First-principles data

[DFT (PBEsol)] SnSi2C3 in I-4m2, #119: lowest optical phonon frequency at Γ (imaginary shown as negative) = 182.2 1/cm, one-third of the trace of the high-frequency dielectric tensor = 7.979
[MACE-MPA-0 (machine-learned potential)] NbVSe4 (niobium vanadium selenide) in Cmmm, #65 (remark: not the ground state): lowest optical phonon frequency at Γ (imaginary shown as negative) = 22.21 1/cm
[DFT-LDA] LiSn2As2 (lithium tin arsenide) in R-3m, #166: lowest optical phonon frequency at Γ (imaginary shown as negative) = 48.12 1/cm
[MACE-MPA-0 (machine-learned potential)] CoPd2NiGe4 in Pm: lowest optical phonon frequency at Γ (imaginary shown as negative) = 79.62 1/cm
[vdW-DF] cubic SrTiO3 in Pm-3m, +2% uniaxial strain along [001]: lowest optical phonon frequency at Γ (imaginary shown as negative) = -233.8 1/cm
[PET-OMat-S (machine-learned potential)] ordered In0.75Al0.25As0.25Sb0.75 in R3m, #160: lowest optical phonon frequency at Γ (imaginary shown as negative) = 35.79 1/cm
[r2SCAN meta-GGA] NiSi (nickel monosilicide) in Pmmn, #59, 12 GPa: lowest optical phonon frequency at Γ (imaginary shown as negative) = 197.3 1/cm
[DFT (PBEsol)] WZ gallium monoarsenide, uniaxial [1-100] strain of -2.4%: lowest optical phonon frequency at Γ (imaginary shown as negative) = 51.52 1/cm
[DFT (PBEsol)] ordered Mo0.5W0.5O3 in P4/mmm, #123, ε_biax = +1.5% in the (001) plane: lowest optical phonon frequency at Γ (imaginary shown as negative) = -422.5 1/cm
[DFT-LDA] NbSnS4 (niobium tin sulfide) in P-6m2, #187: lowest optical phonon frequency at Γ (imaginary shown as negative) = 38.39 1/cm
[PET-OMat-S+D3(BJ) (machine-learned potential)] BiSbSeTe2 in R3m, #160, ε_biax = +1.2% in the (0001) plane: lowest optical phonon frequency at Γ (imaginary shown as negative) = 45.61 1/cm
[r2SCAN meta-GGA] BN (boron nitride) in F-43m, #216, uniaxial [110] strain of -2.4%: lowest optical phonon frequency at Γ (imaginary shown as negative) = 1037 1/cm, one-third of the trace of the high-frequency dielectric tensor = 4.444 [expt.: unstrained BN (cubic, F-43m): electronic permittivity = 4.5 (300 K)]
[revPBE] FePI in Pmn21, #31: lowest optical phonon frequency at Γ (imaginary shown as negative) = 98.65 1/cm
[PET-OMat-S (machine-learned potential)] Ta2VN3 in Pmn21: lowest optical phonon frequency at Γ (imaginary shown as negative) = 127.5 1/cm
[r2SCAN meta-GGA] wurtzite cadmium(II) selenide, uniaxial [0001] strain of +3%: lowest optical phonon frequency at Γ (imaginary shown as negative) = 32.55 1/cm
[SevenNet-l3i5 (machine-learned potential)] ordered ScIn0.5Ga0.5Se3 in P-3m1, #164: lowest optical phonon frequency at Γ (imaginary shown as negative) = -56.13 1/cm
[PET-OMAD-S (machine-learned potential)] Ga4I7 (gallium iodide) in R-3m, #166: lowest optical phonon frequency at Γ (imaginary shown as negative) = -32.22 1/cm
[LCBOP (force field)] lonsdaleite (carbon) in P63/mmc, #194: lowest optical phonon frequency at Γ (imaginary shown as negative) = 699.4 1/cm
[r2SCAN meta-GGA] damiaoite (In2Pt), ε_biax = +2% in the (001) plane, all other strains zero: lowest optical phonon frequency at Γ (imaginary shown as negative) = 121.2 1/cm
[DFT-LDA] BiSbS3 in R3m: lowest optical phonon frequency at Γ (imaginary shown as negative) = 53.77 1/cm
[DFT (PBE)] ordered Cd0.25Zn0.75O in Amm2, #38: lowest optical phonon frequency at Γ (imaginary shown as negative) = 60.34 1/cm
[MACE-MPA-0+D3(BJ) (machine-learned potential)] In2AlGaSe6 in Cm: lowest optical phonon frequency at Γ (imaginary shown as negative) = 33.38 1/cm
[DFT (PBEsol)] CdAs2 in I4122, +3% biaxial strain in the (001) plane, other dimensions held: lowest optical phonon frequency at Γ (imaginary shown as negative) = 49.29 1/cm
[PET-OMAD-S+D3(BJ) (machine-learned potential)] Li2NaSb in Fm-3m, on the lattice of Li2NaBi: lowest optical phonon frequency at Γ (imaginary shown as negative) = 143.2 1/cm